First-principles data

PET-OMat-S (machine-learned potential) gives TiTa5C6 (P-3m1) an atomic volume of 11.1 Å³ per atom.
mBEEF predicts that Sr2GeAl7 (P-4m2) has a calculated bandgap energy of 0.00 eV.
r2SCAN meta-GGA gives CaAl2Bi2 (R-3m) an atomic volume of 30.4 Å³ per atom.
HSE06+D3(BJ) gives Br6Cu2Mo (R-3) a B_0 of 25 GPa.
N12-SX gives O6SeTe (R-3) (+1.2% uniaxial strain along [0001]) a calculated minimum direct band gap of 2.603 eV.
HSE06 hybrid DFT predicts that AuO4Sr2 (I4/mmm) (on the lattice of Sr2CuO4) has a lowest zone-center optical phonon frequency (negative if imaginary) of 123.6 cm^-1.
HSE06 hybrid DFT predicts that AsAuSi (R3m) (-1.5% uniaxial strain along [11-20]) has a calculated minimum direct band gap of 1.915 eV.
DFT (PBEsol) gives HgMgTe2 (Cm) a directionally averaged hole effective mass (harmonic mean) of 0.208 mₑ, a shear modulus (VRH average) of 12.59 GPa, a Young's modulus (Voigt–Reuss–Hill average) of 34.07 GPa, a highest Γ-point phonon frequency of the simulation cell of 254.2 cm^-1, an isotropic Poisson ratio (VRH) of 0.353 and a v_L (polycrystal) of 3.069 km/s.
Stillinger-Weber (force field) predicts that HgSe3Te2Zn4 (R3m) has an atomic volume of 25.8 Å³ per atom.
DFT (PBEsol) gives BeSTeZn (Cm) a static k value of 10.0.
PET-OMAD-S (machine-learned potential) gives AuGa2AlAs4 (I-42m) a lowest zone-center optical phonon frequency (negative if imaginary) of 45.34 cm^-1.
r2SCAN meta-GGA gives orthorhombic InS (Pnnm) (remark: doubtful: it relaxed to a cell whose proportions differ from the given one's by over 8%) an E_f of -0.70 eV/atom. As measured, it has a formation enthalpy of -33 kcal/mol (298 K).